DFT results

[rVV10] cubic BaNbO3, rhenium at the niobium position (ReNb), 1 in every 8 substituted (remark: doubtful: it includes the strain energy of another functional's geometry): energy of substitution = 3.5 eV
[r2SCAN meta-GGA] In3GaP2As2 (#160), antimony at the phosphorus position (SbP) (site 1 of 4), 1 in every 12 substituted: energy of substitution = 0.6 eV
[r2SCAN meta-GGA] MnRh2Ga (#225), cobalt at the manganese position (CoMn), 1 in every 8 substituted: energy of substitution = 0.8 eV
[HSE06 hybrid DFT] Cd4HgSeTe4 (#82), phosphorus at the tellurium position (PTe), 1 in every 12 substituted (remark: doubtful: it includes the strain energy of another functional's geometry): energy of substitution = 2.0 eV
[DFT-LDA] KNa4I5 (#71), strontium at the potassium position (SrK), 1 in every 5 substituted (remark: doubtful: it includes the strain energy of another functional's geometry): energy of substitution = 1.2 eV
[r2SCAN meta-GGA] Zr2AuC (P63/mmc), B substituting for C, 1 in 8: energy of substitution = 0.9 eV
[DFT (PBEsol)] TiS (#187), carbon at the sulfur position (CS), 1 in every 27 substituted: energy of substitution = 3.3 eV
[r2SCAN meta-GGA] IrB3 (#194), carbon at the boron position (CB) (6-fold site), 1 in every 54 substituted: energy of substitution = 2.5 eV